* ordered Ta0.6Nb0.4C (space group #8), +0.5% [001] uniaxial strain: PBEsol d_max from Ta to its first coordination shell 2.264 angstrom, average transverse strain -0.174 %
* O4TaTi (space group #65): PBE d_max from Ta to its first coordination shell 2.033 angstrom
* As2Nb5P4Ta (space group #44), -0.5% [001] uniaxial strain: PBEsol d_max from Ta to its first coordination shell 2.543 angstrom, average transverse strain 0.135 %
* Ta3VO10 (space group Pm), at 3 GPa: LDA d_max from Ta to its first coordination shell 2.230 angstrom, relative volume change -2.791 %
* N3NbTa2 (space group #25), +2% [010] uniaxial strain: PBEsol d_max from Ta to its first coordination shell 2.167 angstrom, average transverse strain -0.504 %
* TaNb7C4N4 (space group C2), +2.4% biaxial strain in the (001) plane: r2SCAN d_max from Ta to its first coordination shell 2.267 angstrom, perpendicular strain ε⊥ along the (001) normal -1.794 %
* Mn3TaZn4 (space group #65), under biaxial strain of +1.5% in the (100) plane: PBEsol d_max from Ta to its first coordination shell 2.778 angstrom, perpendicular strain ε⊥ along the (100) normal -2.562 %
* TaTiWMo (space group Pmmn), +3% uniaxial strain along [100]: r2SCAN d_max from Ta to its first coordination shell 2.816 angstrom, average transverse strain -0.984 %
* ordered Ta5Ge1.5Si1.5 (space group #42), +2% [100] uniaxial strain: r2SCAN d_max from Ta to its first coordination shell 3.196 angstrom, average transverse strain -0.537 %
* AlCuTa (space group #38), under 4 GPa: r2SCAN d_max from Ta to its first coordination shell 3.069 angstrom, relative volume change -2.069 %
* tantalum pentoxide (Ta2O5) (space group #65), under biaxial strain of +2% in the (100) plane: PBEsol d_max from Ta to its first coordination shell 2.238 angstrom, perpendicular strain ε⊥ along the (100) normal -1.374 %
* C3Nb2Ta (space group #71), under biaxial strain of +1% in the (001) plane: PBE d_max from Ta to its first coordination shell 2.260 angstrom, perpendicular strain ε⊥ along the (001) normal -0.564 %
* C2Nb2TaV (space group #8), +1.2% [100] uniaxial strain: r2SCAN d_max from Ta to its first coordination shell 2.167 angstrom, average transverse strain -0.414 %
* N2TaW (space group #44): PBE d_max from Ta to its first coordination shell 2.223 angstrom
* HfN7Nb4Ta2 (space group #8), under biaxial strain of +1% in the (001) plane: PBE d_max from Ta to its first coordination shell 2.245 angstrom, perpendicular strain ε⊥ along the (001) normal -0.886 %
* Ta3NbN4O4 (space group Cm), +2% biaxial strain in the (001) plane: r2SCAN d_max from Ta to its first coordination shell 2.437 angstrom, perpendicular strain ε⊥ along the (001) normal -1.085 %
* TaTiW (space group #74), -1.2% [001] uniaxial strain: PBEsol d_max from Ta to its first coordination shell 3.208 angstrom, average transverse strain 0.427 %
* Ta3WN4 (space group Imm2), -2% biaxial strain in the (010) plane: r2SCAN d_max from Ta to its first coordination shell 2.215 angstrom, perpendicular strain ε⊥ along the (010) normal 0.959 %
* NbO5Ta (space group #25): r2SCAN d_max from Ta to its first coordination shell 2.198 angstrom
* C3Ta2Zr (space group #12), under biaxial strain of +0.75% in the (001) plane: PBEsol d_max from Ta to its first coordination shell 2.271 angstrom, perpendicular strain ε⊥ along the (001) normal -0.512 %
* N6Nb5Ta (space group #25), under biaxial strain of -1% in the (100) plane: PBEsol d_max from Ta to its first coordination shell 2.203 angstrom, perpendicular strain ε⊥ along the (100) normal 0.649 %
* ScTaH2 (space group Pmmm): PBEsol d_max from Ta to its first coordination shell 1.901 angstrom
* ordered Ta0.5Nb0.5N (space group #40), under biaxial strain of +1.6% in the (100) plane: PBE d_max from Ta to its first coordination shell 2.260 angstrom, perpendicular strain ε⊥ along the (100) normal -0.534 %
* Al4NbNi2Ta (space group #8), under 2.5 GPa: PBEsol d_max from Ta to its first coordination shell 2.796 angstrom, relative volume change -1.575 %
* TaRe2Mo2P5 (space group Amm2), at 2.5 GPa: PBE d_max from Ta to its first coordination shell 2.491 angstrom, relative volume change -1.105 %
* HfTaTi2Si4 (space group Pmmm): PBEsol d_max from Ta to its first coordination shell 2.869 angstrom
* HfN6Ta3Zr2 (space group #25), under biaxial strain of -1% in the (010) plane: PBE d_max from Ta to its first coordination shell 2.257 angstrom, perpendicular strain ε⊥ along the (010) normal 0.418 %
* CN2Ta2W (space group #38), -1.5% [010] uniaxial strain: PBE d_max from Ta to its first coordination shell 2.184 angstrom, average transverse strain 0.407 %
* IrO4Ta (space group #14), under 15 GPa: r2SCAN d_max from Ta to its first coordination shell 2.004 angstrom, relative volume change -4.400 %
* B2ScTa (space group #31), under biaxial strain of +0.75% in the (010) plane: PBEsol d_max from Ta to its first coordination shell 2.642 angstrom, perpendicular strain ε⊥ along the (010) normal -0.394 %
* Si4Ta2TiZr (space group #47), under 4.5 GPa: PBEsol d_max from Ta to its first coordination shell 2.992 angstrom, relative volume change -2.723 %
* Mo2NbTaW2 (space group #38), +2% [010] uniaxial strain: PBEsol d_max from Ta to its first coordination shell 2.796 angstrom, average transverse strain -0.624 %